Simulation summary

compound, system, functional, remark, result
non-crystalline Zr2Al2O7, "one He atom, static structure, most stable location in one simulation box, center-to-nearest-atom distance in undisturbed glass: 2.19 Å, shortest contact: He···O 2.30 Å", r2SCAN+rVV10, a learned potential made the glass, "guest harm. vib. freq. (highest, glass fixed) 440 cm⁻¹; 2nd largest harmonic wavenumber of the guest species with the host immobilized 370 cm⁻¹; 3rd highest harmonic vibrational wavenumber of the guest in the rigid glass 300 cm⁻¹"
am-Al2O3 with a surface F concentration of 7.2 at./nm², "S atom (bonded to 2 H, and to Al of the surface; donating an H bond to F) of intact adsorbed H2S, adsorbed at an areal density of 0.90/nm²", r2SCAN on r2SCAN+rVV10 geometries, "one small patch, and a learned potential made the glass; the surface is metastable, as it has a lower form; a bond of the surface opens", ground-state Bader charge of S -0.13 e; Bader charge of S with the core hole (hole charge included) -0.11 e; increase in the adsorbate's Bader electron population with the core hole (an overestimate of the charge transfer) 0.16